## triclinic TlC4O2F2 in P-1, No. 2, +1.5% uniaxial strain along [010], other dimensions held
GGA-PBEsol results
E_strained − E_unstrained: -0.027 meV per atom
longitudinal stress in uniaxial tension (+) or compression (−): 0.351 GPa